| Formula | Space group | Theory | Result |
|---|---|---|---|
| tetragonal mercury hafnium chloride Hg2HfCl6 | I-4 | hybrid DFT (HSE06) | calculated band gap 2.76 eV |
| VSb2 | I4/mcm | r²SCAN+D4 | maximum on-site magnetic moment 2.06 Bohr magnetons; saturation magnetization 0.00 T; spin polarization ratio at the Fermi energy (absolute value) 0.0 %; ferromagnetic stabilization energy relative to the lowest competing magnetic order -40 meV per magnetic atom |